Calculated properties

orthorhombic MgCu2Ga3 (Immm) | r²SCAN | crystal density: 6.43 g/cc | energy above the convex hull of competing phases: 57 meV atom⁻¹ | atomisation energy per atom: 3.12 eV atom⁻¹ | DOS at EF: 0.28 per eV per atom
orthorhombic RbCuMnS2 (Cmme) | r²SCAN | crystal density: 4.16 g/cc | energy above the convex hull of competing phases: 6 meV atom⁻¹ | atomisation energy per atom: 3.79 eV atom⁻¹
hexagonal Ca2Mg2CuP3 (P6_3/mmc) | r2SCAN+rVV10 | crystal density: 2.96 g/cc | energy above the convex hull of competing phases: 15 meV atom⁻¹ | atomisation energy per atom: 3.93 eV atom⁻¹
orthorhombic Bi2GeO5 (Pnma) | r2SCAN+rVV10 | crystal density: 8.51 g/cc | energy above the convex hull of competing phases: 93 meV atom⁻¹ | atomisation energy per atom: 4.43 eV atom⁻¹
Nb4CrSi3 (I4/mcm) | r²SCAN | crystal density: 6.89 g/cc | energy above the convex hull of competing phases: 2 meV atom⁻¹ | atomisation energy per atom: 6.02 eV atom⁻¹ | DOS at EF: 0.40 per eV per atom
Ti2Sn3Si (Pmma) | r²SCAN | crystal density: 6.79 g/cc | energy above the convex hull of competing phases: 249 meV atom⁻¹ | atomisation energy per atom: 4.13 eV atom⁻¹ | DOS at EF: 0.33 per eV per atom
LuRh (Pm-3m) | r²SCAN | crystal density: 12.46 g/cc | energy above the convex hull of competing phases: -164 meV atom⁻¹ | atomisation energy per atom: 5.90 eV atom⁻¹ | DOS at EF: 0.322 per eV per atom
tetragonal Ga4GeSb2Te (I-42m) | r2SCAN+rVV10 | crystal density: 5.49 g/cc | energy above the convex hull of competing phases: 5 meV atom⁻¹ | atomisation energy per atom: 3.25 eV atom⁻¹
trigonal MgZrI6 (P-31c) | r2SCAN+rVV10 | crystal density: 4.80 g/cc | energy above the convex hull of competing phases: -3 meV atom⁻¹ | atomisation energy per atom: 3.19 eV atom⁻¹
Sc4ZnAl3 (Im-3m) | r²SCAN | crystal density: 3.55 g/cc | energy above the convex hull of competing phases: -1 meV atom⁻¹ | atomisation energy per atom: 4.01 eV atom⁻¹ | DOS at EF: 0.42 per eV per atom
Ag4CdIn (F-43m) | r²SCAN | crystal density: 9.27 g/cc | energy above the convex hull of competing phases: 108 meV atom⁻¹ | atomisation energy per atom: 2.44 eV atom⁻¹ | DOS at EF: 0.39 per eV per atom
rhombohedral Y2FeAl3 (R-3m) | r²SCAN | crystal density: 4.48 g/cc | energy above the convex hull of competing phases: 23 meV atom⁻¹ | atomisation energy per atom: 4.38 eV atom⁻¹ | DOS at EF: 0.65 per eV per atom
tetragonal FeB (iron monoboride) (I4_1/amd) | r²SCAN | crystal density: 6.78 g/cc | energy above the convex hull of competing phases: 8 meV atom⁻¹ | atomisation energy per atom: 5.69 eV atom⁻¹ | DOS at EF: 0.42 per eV per atom; vs experimental value: FeB (Pnma): density = 6.75 g/cm³
Y3AsSe2 (Immm) | r²SCAN | crystal density: 5.72 g/cc | energy above the convex hull of competing phases: -1 meV atom⁻¹ | atomisation energy per atom: 5.39 eV atom⁻¹ | DOS at EF: 0.39 per eV per atom
UNbC2 (R-3m) | r²SCAN | crystal density: 11.30 g/cc | energy above the convex hull of competing phases: -72 meV atom⁻¹ | atomisation energy per atom: 7.33 eV atom⁻¹ | DOS at EF: 0.73 per eV per atom
hexagonal HgWN2 (P6_3/mmc) | r²SCAN | crystal density: 13.52 g/cc | energy above the convex hull of competing phases: 217 meV atom⁻¹ | atomisation energy per atom: 4.64 eV atom⁻¹ | DOS at EF: 0.15 per eV per atom
orthorhombic Ba2CuO3 (Immm) | r2SCAN+rVV10 | crystal density: 6.37 g/cc | energy above the convex hull of competing phases: -36 meV atom⁻¹ | atomisation energy per atom: 5.11 eV atom⁻¹
tetragonal HfAu (P4/nmm) | GGA-PBEsol | crystal density: 16.55 g/cc | energy above the convex hull of competing phases: -19 meV atom⁻¹ | DOS at EF: 0.51 per eV per atom
Nb4CoGe (P4/mcc) | r²SCAN | crystal density: 8.53 g/cc | energy above the convex hull of competing phases: 34 meV atom⁻¹ | atomisation energy per atom: 5.97 eV atom⁻¹ | DOS at EF: 0.81 per eV per atom
tetragonal CuBe2GaTe4 (I-42m) | r²SCAN | crystal density: 5.51 g/cc | energy above the convex hull of competing phases: 19 meV atom⁻¹ | atomisation energy per atom: 3.31 eV atom⁻¹
CrPO4 (Imma) | r2SCAN+U | crystal density: 3.43 g/cc | energy above the convex hull of competing phases: -40 meV atom⁻¹
orthorhombic FeCoSi (Pnma) | r²SCAN | crystal density: 7.17 g/cc | energy above the convex hull of competing phases: 130 meV atom⁻¹ | atomisation energy per atom: 4.94 eV atom⁻¹ | DOS at EF: 0.63 per eV per atom
rhombohedral Pm2SCl2 (R-3m) | rev-vdW-DF2 | crystal density: 5.09 g/cc | energy above the convex hull of competing phases: -20 meV atom⁻¹ | DOS at EF: 0.34 per eV per atom
B1 terbium monotelluride | GGA-PBEsol | crystal density: 8.44 g/cc | energy above the convex hull of competing phases: 37 meV atom⁻¹ | DOS at EF: 0.55 per eV per atom
SbO(AsO4) (P212121) | r²SCAN | crystal density: 4.61 g/cc | energy above the convex hull of competing phases: -77 meV atom⁻¹ | atomisation energy per atom: 4.19 eV atom⁻¹
pyrochlore lanthanum hafnate | r²SCAN | crystal density: 7.93 g/cc | energy above the convex hull of competing phases: -70 meV atom⁻¹ | atomisation energy per atom: 7.53 eV atom⁻¹; vs experimental value: density = 7.84 g/cm³ (pyrochlore)
Dy4AsS3 (Pm-3m) | r²SCAN | crystal density: 7.83 g/cc | DOS at EF: 0.37 per eV per atom
La2Sb (I4/mmm) | r2SCAN+rVV10 | crystal density: 6.81 g/cc | energy above the convex hull of competing phases: -36 meV atom⁻¹ | atomisation energy per atom: 4.84 eV atom⁻¹ | DOS at EF: 0.90 per eV per atom; vs experimental value: density = 6.87 g/cm³ (298 K, X-ray density)
CaGe2O5 (P-1) | r2SCAN+rVV10 | crystal density: 4.90 g/cc | energy above the convex hull of competing phases: 7 meV atom⁻¹ | atomisation energy per atom: 5.42 eV atom⁻¹; vs experimental value: CaGe2O5 (phase not stated): density = 4.86 g/cm³
HgIn4Te3 (I4/mcm) | r2SCAN+rVV10 | crystal density: 7.62 g/cc | energy above the convex hull of competing phases: 137 meV atom⁻¹ | atomisation energy per atom: 2.55 eV atom⁻¹ | DOS at EF: 0.30 per eV per atom
monoclinic Al5Sb3Te3 (Cm) | r²SCAN | crystal density: 4.34 g/cc | energy above the convex hull of competing phases: 23 meV atom⁻¹ | atomisation energy per atom: 3.33 eV atom⁻¹
orthorhombic Y2CuSe (Cmcm) | r2SCAN+rVV10 | crystal density: 5.84 g/cc | energy above the convex hull of competing phases: 12 meV atom⁻¹ | atomisation energy per atom: 5.03 eV atom⁻¹ | DOS at EF: 0.52 per eV per atom